First-principles data

| crystal | symmetry | method | remark | result | experiment |
|---|---|---|---|---|---|
| silicon(111) [Fd-3m]/tellurium trioxide (10-11) [R-3c] | - | r2SCAN+rVV10 | - | ideal work of separation 4.42 J m⁻²; closest atomic contact across the interface 1.61 Å; dipole potential step across the interface -0.909 eV | - |
| HgMgTe (Hg content 50%)/cadmium telluride heterojunction (substrate: CdTe(001)) | - | HSE06 + SOC | - | conduction band offset ΔE<sub>c</sub> (positive if lower in Hg<sub>0.5</sub>Mg<sub>0.5</sub>Te) 0.152 eV; valence band offset ΔE<sub>v</sub> (positive if lower in CdTe) -0.0502 eV; computed band gap E<sub>g</sub> of Hg<sub>0.5</sub>Mg<sub>0.5</sub>Te 1.16 eV; computed band gap E<sub>g</sub> of CdTe 1.27 eV | - |
| molybdenum trioxide (100) [Pnma] on a Sb<sub>2</sub>AsS<sub>2</sub>(20-1) [C2/m] substrate | - | r2SCAN+rVV10 with HSE06 band edges | - | valence band offset ΔE<sub>v</sub> (positive if lower in Sb<sub>2</sub>AsS<sub>2</sub>) -3.00 eV; conduction band offset ΔE<sub>c</sub> (positive if lower in Sb<sub>2</sub>AsS<sub>2</sub>) -0.406 eV | - |
| zinc selenide (100) [F-43m]/Sr<sub>3</sub>P<sub>4</sub>(110) [Fdd2] | - | r2SCAN+rVV10 | - | ideal work of separation 0.869 J m⁻²; closest atomic contact across the interface 2.35 Å; dipole potential step across the interface 1.85 eV | - |
| barium orthostannate (001) [I4/mmm] on a niobium iron antimonide (100) [F-43m] substrate | - | r2SCAN+rVV10 with HSE06 band edges | - | valence band offset ΔE<sub>v</sub> (positive if lower in NbFeSb) -2.54 eV; conduction band offset ΔE<sub>c</sub> (positive if lower in NbFeSb) 0.628 eV | - |
| β-Al<sub>0.5</sub>In<sub>0.5</sub>GaO<sub>3</sub>/β-Al<sub>0.75</sub>In<sub>0.25</sub>GaO<sub>3</sub> heterojunction (substrate: β-Al<sub>0.75</sub>In<sub>0.25</sub>GaO<sub>3</sub>(−201)) | - | a dielectric-dependent hybrid + SOC | this method failed a lab check: barrier for holes | valence band offset ΔE<sub>v</sub> (positive if lower in β-Al<sub>0.75</sub>In<sub>0.25</sub>GaO<sub>3</sub>) 0.327 eV | - |
| pyrochlore Y2Hf2O7 | Fd-3m | evGW0 | - | computed band gap 5.63 eV | - |
| Fm-3m MnO(100) on R-3m CuGaO2(01-12) | - | r2SCAN+rVV10 | - | ideal work of separation 1.48 J m⁻²; closest atomic contact across the interface 2.05 Å; dipole potential step across the interface -1.48 eV | - |
| sodium(110) [Im-3m]/hafnium disilicide (021) [Cmcm] | - | r2SCAN+rVV10 | - | ideal work of separation 1.29 J m⁻²; closest atomic contact across the interface 2.82 Å; junction contact potential -1.92 eV | - |
| P63/mmc GaS(0001) on P21/c NdCuS2(001) | - | r2SCAN+rVV10 | - | ideal work of separation 0.248 J m⁻²; closest atomic contact across the interface 3.16 Å; dipole potential step across the interface -0.125 eV | - |
| In0.375Al0.625As/AlAs0.75Sb0.25 on InP(001) | - | HSE06 + SOC | - | conduction band offset ΔE<sub>c</sub> (positive if lower in In<sub>0.375</sub>Al<sub>0.625</sub>As) 0.0288 eV; valence band offset ΔE<sub>v</sub> (positive if lower in AlAs<sub>0.75</sub>Sb<sub>0.25</sub>) -0.140 eV; computed band gap E<sub>g</sub> of In<sub>0.375</sub>Al<sub>0.625</sub>As 1.61 eV; computed band gap E<sub>g</sub> of AlAs<sub>0.75</sub>Sb<sub>0.25</sub> 1.50 eV | - |
| cadmium telluride (110) [F-43m] on a silicon(100) [Fd-3m] substrate, lattice match 2 | - | r2SCAN+rVV10 with HSE06 band edges | - | valence band offset ΔE<sub>v</sub> (positive if lower in Si) -0.662 eV; conduction band offset ΔE<sub>c</sub> (positive if lower in Si) -0.487 eV | the interface of Si with CdTe: valence band offset 0.75 eV (in size, amorphous Si on cleaved CdTe, photoemission), conduction band offset 0.42 eV (Si's edge is the higher, amorphous Si on cleaved CdTe, photoemission) |